Simulation summary

When Li4Ge4TaNb3O20 (Pm) is calculated with PBEsol (remark: doubtful: it includes the strain energy of another functional's geometry), the ΔH_mix relative to LiGeNbO5 (Pnma) and LiGeTaO5 (Pnma) is 0.432 meV per atom.